Computed values

CaIrIn4 [Pmma] by HSE06 + spin-orbit coupling -> intrinsic carrier concentration ni at room temperature 3.4e+21 per cm³, intrinsic carrier concentration ni at T = 600 K 3.4e+21 per cm³, intrinsic carrier concentration ni at T = 900 K 3.4e+21 per cm³
ThGeS [I4/mmm] by HSE06 + spin-orbit coupling -> intrinsic carrier concentration ni at room temperature 8.2e+20 per cm³, intrinsic carrier concentration ni at T = 600 K 8.3e+20 per cm³, intrinsic carrier concentration ni at T = 900 K 8.7e+20 per cm³
Cu2MgSnTe4 [I-42m] by HSE06 + spin-orbit coupling -> intrinsic carrier concentration ni at T = 600 K 2.6e+16 per cm³, intrinsic carrier concentration ni at T = 900 K 6.2e+17 per cm³
InSnSe3 [P-1] by r2SCAN + spin-orbit coupling (remark: The undoped crystal's own electrons and holes change the coefficient by 10 μV/K or more up to 10²¹ per cm³ at 300 K, up to 10²¹ at 600 K and up to 10²¹ at 900 K, and the second set's often at heavier doping and lower temperature too. Those values, of which some even have their sign reversed, hang on the overlap, and on giving electrons and holes the same relaxation time. r2SCAN can close a real gap. HSE06 gives these bands no gap) -> intrinsic carrier concentration ni at room temperature 8.8e+20 per cm³, intrinsic carrier concentration ni at T = 600 K 9e+20 per cm³, intrinsic carrier concentration ni at T = 900 K 9.3e+20 per cm³
HfZr2Pt4Sb4 [I-42m] by HSE06 + spin-orbit coupling -> intrinsic carrier concentration ni at T = 600 K 6.2e+14 per cm³, intrinsic carrier concentration ni at T = 900 K 6.3e+16 per cm³
Na2PtC2 [P-3m1] by HSE06 + spin-orbit coupling -> intrinsic carrier concentration ni at room temperature 1.4e+14 per cm³, intrinsic carrier concentration ni at T = 600 K 1.8e+17 per cm³, intrinsic carrier concentration ni at T = 900 K 2.7e+18 per cm³
Li3DySb2 [P-3m1] by HSE06 -> intrinsic carrier concentration ni at room temperature 9.3e+17 per cm³, intrinsic carrier concentration ni at T = 600 K 8.5e+18 per cm³, intrinsic carrier concentration ni at T = 900 K 2.4e+19 per cm³